r2SCAN+rVV10 gives RbBaSb (P63/mmc) a theoretical energy gap of 0.70 eV.